Simulation summary

| Crystal | System | Functional | Remark | Result |
|---|---|---|---|---|
| the gas-phase reaction ZrCl3Br → ZrCl2Br + Cl | - | a collision-limit estimate on ωB97M-V//PBE0-D3(BJ) | not checked against measurements | common logarithm of an upper bound on the high-pressure-limit rate constant in s⁻¹ at 200 °C -34.8; common logarithm of an upper bound on the high-pressure-limit rate constant in s⁻¹ at 300 °C -25.8; common logarithm of an upper bound on the high-pressure-limit rate constant in s⁻¹ at 400 °C -19.4 |
| gas-phase reaction SbEt2 → SbEt + Et | - | a collision-limit estimate on CCSD(T)//PBE0-D3(BJ) | not checked against measurements | common logarithm of an upper bound on the high-pressure-limit rate constant in s⁻¹ at 200 °C -3.5; common logarithm of an upper bound on the high-pressure-limit rate constant in s⁻¹ at 300 °C 0.6; common logarithm of an upper bound on the high-pressure-limit rate constant in s⁻¹ at 400 °C 3.4 |
| the gas-phase reaction AsMe2I → AsMe2 + I | - | a collision-limit estimate on PBE0-D3(BJ) | not checked against measurements | common logarithm of an upper bound on the high-pressure-limit rate constant in s⁻¹ at 200 °C -8.3; common logarithm of an upper bound on the high-pressure-limit rate constant in s⁻¹ at 300 °C -4.0; common logarithm of an upper bound on the high-pressure-limit rate constant in s⁻¹ at 400 °C -1.0 |
| gas-phase reaction Ni(CO)3(N2) → Ni(CO)3 + N2 | - | a collision-limit estimate on ωB97M-V//PBE0-D3(BJ) | not checked against measurements; at the collision or kT/h limit | common logarithm of an upper bound on the high-pressure-limit rate constant in s⁻¹ at 200 °C 13.0; common logarithm of an upper bound on the high-pressure-limit rate constant in s⁻¹ at 300 °C 13.1; common logarithm of an upper bound on the high-pressure-limit rate constant in s⁻¹ at 400 °C 13.1 |
| gas-phase reaction ZrF4(NH2Me) → ZrF4 + MeNH2 | - | a collision-limit estimate on ωB97M(2)//PBE0-D3(BJ) | not checked against measurements | common logarithm of an upper bound on the high-pressure-limit rate constant in s⁻¹ at 200 °C 5.8; common logarithm of an upper bound on the high-pressure-limit rate constant in s⁻¹ at 300 °C 7.9; common logarithm of an upper bound on the high-pressure-limit rate constant in s⁻¹ at 400 °C 9.3 |
| the gas-phase reaction BF3(NH3) → BF3 + NH3 | - | a collision-limit estimate on r²SCAN-D4//PBE0-D3(BJ) | not checked against measurements | common logarithm of an upper bound on the high-pressure-limit rate constant in s⁻¹ at 200 °C 7.9; common logarithm of an upper bound on the high-pressure-limit rate constant in s⁻¹ at 300 °C 9.6; common logarithm of an upper bound on the high-pressure-limit rate constant in s⁻¹ at 400 °C 10.7 |
| gas-phase reaction ZrCl3(O2CH) → ZrCl3 + O2CH | - | a collision-limit estimate on PBE0-D3(BJ) | not checked against measurements | common logarithm of an upper bound on the high-pressure-limit rate constant in s⁻¹ at 200 °C -34.7; common logarithm of an upper bound on the high-pressure-limit rate constant in s⁻¹ at 300 °C -25.3; common logarithm of an upper bound on the high-pressure-limit rate constant in s⁻¹ at 400 °C -18.8 |
| gas-phase reaction PH → P + H | - | a collision-limit estimate on r²SCAN-D4//PBE0-D3(BJ) | not checked against measurements | common logarithm of an upper bound on the high-pressure-limit rate constant in s⁻¹ at 200 °C -18.8; common logarithm of an upper bound on the high-pressure-limit rate constant in s⁻¹ at 300 °C -12.9; common logarithm of an upper bound on the high-pressure-limit rate constant in s⁻¹ at 400 °C -8.8 |
| gas-phase reaction Ni(vtms)(CO)3 → Ni(vtms)(CO)2 + CO | vtms: vinyltrimethylsilane | a collision-limit estimate on ωB97M(2)//PBE0-D3(BJ) | not checked against measurements | common logarithm of an upper bound on the high-pressure-limit rate constant in s⁻¹ at 200 °C 5.8; common logarithm of an upper bound on the high-pressure-limit rate constant in s⁻¹ at 300 °C 7.9; common logarithm of an upper bound on the high-pressure-limit rate constant in s⁻¹ at 400 °C 9.3 |
| the gas-phase reaction Bi(iBu)3 → Bi(iBu)2 + iBu | - | a collision-limit estimate on ωB97M-V//PBE0-D3(BJ) | not checked against measurements | common logarithm of an upper bound on the high-pressure-limit rate constant in s⁻¹ at 200 °C -1.9; common logarithm of an upper bound on the high-pressure-limit rate constant in s⁻¹ at 300 °C 2.1; common logarithm of an upper bound on the high-pressure-limit rate constant in s⁻¹ at 400 °C 4.9 |
| gas-phase reaction Bi(tBu)3 → Bi(tBu)2 + tBu | - | a collision-limit estimate on CCSD(T)//PBE0-D3(BJ) | not checked against measurements | common logarithm of an upper bound on the high-pressure-limit rate constant in s⁻¹ at 200 °C 1.6; common logarithm of an upper bound on the high-pressure-limit rate constant in s⁻¹ at 300 °C 5.0; common logarithm of an upper bound on the high-pressure-limit rate constant in s⁻¹ at 400 °C 7.3 |
| the gas-phase reaction [SiCl2]2 → 2 SiCl2 | - | a collision-limit estimate on ωB97M(2)//PBE0-D3(BJ) | not checked against measurements | common logarithm of an upper bound on the high-pressure-limit rate constant in s⁻¹ at 200 °C 8.5; common logarithm of an upper bound on the high-pressure-limit rate constant in s⁻¹ at 300 °C 10.1; common logarithm of an upper bound on the high-pressure-limit rate constant in s⁻¹ at 400 °C 11.3 |
| the gas-phase reaction TeHCl → TeCl + H | - | a collision-limit estimate on ωB97M-V//PBE0-D3(BJ) | not checked against measurements; spin-orbit coupling is treated only roughly | common logarithm of an upper bound on the high-pressure-limit rate constant in s⁻¹ at 200 °C -12.1; common logarithm of an upper bound on the high-pressure-limit rate constant in s⁻¹ at 300 °C -7.3; common logarithm of an upper bound on the high-pressure-limit rate constant in s⁻¹ at 400 °C -3.9 |
| gas-phase reaction Ga(triaz) → Ga + triaz | triaz: 1,3-diisopropyltriazenido | a collision-limit estimate on r²SCAN-D4//PBE0-D3(BJ) | not checked against measurements | common logarithm of an upper bound on the high-pressure-limit rate constant in s⁻¹ at 200 °C -17.6; common logarithm of an upper bound on the high-pressure-limit rate constant in s⁻¹ at 300 °C -11.6; common logarithm of an upper bound on the high-pressure-limit rate constant in s⁻¹ at 400 °C -7.3 |
| the gas-phase reaction [Zn(SH)2]2 → 2 Zn(SH)2 | - | a collision-limit estimate on r²SCAN-D4//PBE0-D3(BJ) | not checked against measurements | common logarithm of an upper bound on the high-pressure-limit rate constant in s⁻¹ at 200 °C 7.1; common logarithm of an upper bound on the high-pressure-limit rate constant in s⁻¹ at 300 °C 9.1; common logarithm of an upper bound on the high-pressure-limit rate constant in s⁻¹ at 400 °C 10.5 |
| gas-phase reaction La(NEtMe)3 → La(NEtMe)2 + NEtMe | - | a collision-limit estimate on PBE0-D3(BJ) | not checked against measurements | common logarithm of an upper bound on the high-pressure-limit rate constant in s⁻¹ at 200 °C -14.8; common logarithm of an upper bound on the high-pressure-limit rate constant in s⁻¹ at 300 °C -8.7; common logarithm of an upper bound on the high-pressure-limit rate constant in s⁻¹ at 400 °C -4.4 |
| gas-phase reaction Al(NH2)(NMe2)2 → Al(NH2)(NMe2) + NMe2 | - | a collision-limit estimate on r²SCAN-D4//PBE0-D3(BJ) | not checked against measurements | common logarithm of an upper bound on the high-pressure-limit rate constant in s⁻¹ at 200 °C -18.6; common logarithm of an upper bound on the high-pressure-limit rate constant in s⁻¹ at 300 °C -11.9; common logarithm of an upper bound on the high-pressure-limit rate constant in s⁻¹ at 400 °C -7.2 |
| gas-phase reaction Y(NHMe)3 → Y(NHMe)2 + NHMe | - | a collision-limit estimate on PBE0-D3(BJ) | not checked against measurements | common logarithm of an upper bound on the high-pressure-limit rate constant in s⁻¹ at 200 °C -20.1; common logarithm of an upper bound on the high-pressure-limit rate constant in s⁻¹ at 300 °C -13.3; common logarithm of an upper bound on the high-pressure-limit rate constant in s⁻¹ at 400 °C -8.5 |
| gas-phase reaction AuMe3(CO) → AuMe3 + CO | - | a collision-limit estimate on ωB97M-V//PBE0-D3(BJ) | not checked against measurements | common logarithm of an upper bound on the high-pressure-limit rate constant in s⁻¹ at 200 °C 8.0; common logarithm of an upper bound on the high-pressure-limit rate constant in s⁻¹ at 300 °C 9.7; common logarithm of an upper bound on the high-pressure-limit rate constant in s⁻¹ at 400 °C 11.0 |
| the gas-phase reaction GaF2Cl → GaF2 + Cl | - | a collision-limit estimate on ωB97M(2)//PBE0-D3(BJ) | not checked against measurements | common logarithm of an upper bound on the high-pressure-limit rate constant in s⁻¹ at 200 °C -27.4; common logarithm of an upper bound on the high-pressure-limit rate constant in s⁻¹ at 300 °C -19.7; common logarithm of an upper bound on the high-pressure-limit rate constant in s⁻¹ at 400 °C -14.3 |
| gas-phase reaction AlMe2(NHiPr) → AlMe2 + NHiPr | - | a collision-limit estimate on CCSD(T)//PBE0-D3(BJ) | not checked against measurements | common logarithm of an upper bound on the high-pressure-limit rate constant in s⁻¹ at 200 °C -28.2; common logarithm of an upper bound on the high-pressure-limit rate constant in s⁻¹ at 300 °C -19.8; common logarithm of an upper bound on the high-pressure-limit rate constant in s⁻¹ at 400 °C -13.9 |
| gas-phase reaction TaF2(OH)3 → TaF(OH)3 + F | - | a collision-limit estimate on r²SCAN-D4//PBE0-D3(BJ) | not checked against measurements | common logarithm of an upper bound on the high-pressure-limit rate constant in s⁻¹ at 200 °C -47.2; common logarithm of an upper bound on the high-pressure-limit rate constant in s⁻¹ at 300 °C -35.7; common logarithm of an upper bound on the high-pressure-limit rate constant in s⁻¹ at 400 °C -27.6 |
| the gas-phase reaction BCl(OH)2 → BCl(OH) + OH | - | a collision-limit estimate on CCSD(T)//PBE0-D3(BJ) | not checked against measurements | common logarithm of an upper bound on the high-pressure-limit rate constant in s⁻¹ at 200 °C -48.7; common logarithm of an upper bound on the high-pressure-limit rate constant in s⁻¹ at 300 °C -36.9; common logarithm of an upper bound on the high-pressure-limit rate constant in s⁻¹ at 400 °C -28.6 |
| gas-phase reaction W(CO)4 → W(CO)3 + CO | - | a collision-limit estimate on ωB97M-V//PBE0-D3(BJ) | not checked against measurements | common logarithm of an upper bound on the high-pressure-limit rate constant in s⁻¹ at 200 °C -1.7; common logarithm of an upper bound on the high-pressure-limit rate constant in s⁻¹ at 300 °C 1.7; common logarithm of an upper bound on the high-pressure-limit rate constant in s⁻¹ at 400 °C 4.1 |
| gas-phase reaction MoCl3(NH2)2 → MoCl3(NH2) + NH2 | - | a collision-limit estimate on PBE0-D3(BJ) | not checked against measurements | common logarithm of an upper bound on the high-pressure-limit rate constant in s⁻¹ at 200 °C -6.3; common logarithm of an upper bound on the high-pressure-limit rate constant in s⁻¹ at 300 °C -1.8; common logarithm of an upper bound on the high-pressure-limit rate constant in s⁻¹ at 400 °C 1.3 |
| gas-phase reaction ZrF(OH)3 → Zr(OH)3 + F | - | a collision-limit estimate on CCSD(T)//PBE0-D3(BJ) | not checked against measurements | common logarithm of an upper bound on the high-pressure-limit rate constant in s⁻¹ at 200 °C -54.2; common logarithm of an upper bound on the high-pressure-limit rate constant in s⁻¹ at 300 °C -41.9; common logarithm of an upper bound on the high-pressure-limit rate constant in s⁻¹ at 400 °C -33.3 |
| gas-phase reaction HfMeCl3 → HfCl3 + Me | - | a collision-limit estimate on ωB97M-V//PBE0-D3(BJ) | not checked against measurements | common logarithm of an upper bound on the high-pressure-limit rate constant in s⁻¹ at 200 °C -18.3; common logarithm of an upper bound on the high-pressure-limit rate constant in s⁻¹ at 300 °C -12.0; common logarithm of an upper bound on the high-pressure-limit rate constant in s⁻¹ at 400 °C -7.6 |
| gas-phase reaction HfCl3(StBu) → HfCl3 + StBu | - | a collision-limit estimate on CCSD(T)//PBE0-D3(BJ) | not checked against measurements | common logarithm of an upper bound on the high-pressure-limit rate constant in s⁻¹ at 200 °C -22.8; common logarithm of an upper bound on the high-pressure-limit rate constant in s⁻¹ at 300 °C -15.4; common logarithm of an upper bound on the high-pressure-limit rate constant in s⁻¹ at 400 °C -10.3 |
| gas-phase reaction SeCl(NHMe) → SeCl + NHMe | - | a collision-limit estimate on ωB97M(2)//PBE0-D3(BJ) | not checked against measurements | common logarithm of an upper bound on the high-pressure-limit rate constant in s⁻¹ at 200 °C -9.9; common logarithm of an upper bound on the high-pressure-limit rate constant in s⁻¹ at 300 °C -5.1; common logarithm of an upper bound on the high-pressure-limit rate constant in s⁻¹ at 400 °C -1.7 |
| the gas-phase reaction AlMeCl2(C2H4) → AlMeCl2 + C2H4 | - | a collision-limit estimate on ωB97M(2)//PBE0-D3(BJ) | not checked against measurements | common logarithm of an upper bound on the high-pressure-limit rate constant in s⁻¹ at 200 °C 12.5 |
| gas-phase reaction AsH2(OiPr) → AsH2 + OiPr | - | a collision-limit estimate on ωB97M(2)//PBE0-D3(BJ) | not checked against measurements | common logarithm of an upper bound on the high-pressure-limit rate constant in s⁻¹ at 200 °C -13.3; common logarithm of an upper bound on the high-pressure-limit rate constant in s⁻¹ at 300 °C -7.7; common logarithm of an upper bound on the high-pressure-limit rate constant in s⁻¹ at 400 °C -3.8 |
| gas-phase reaction SiHEt3 → SiHEt2 + Et | - | a collision-limit estimate on ωB97M-V//PBE0-D3(BJ) | not checked against measurements | common logarithm of an upper bound on the high-pressure-limit rate constant in s⁻¹ at 200 °C -20.3; common logarithm of an upper bound on the high-pressure-limit rate constant in s⁻¹ at 300 °C -13.2; common logarithm of an upper bound on the high-pressure-limit rate constant in s⁻¹ at 400 °C -8.2 |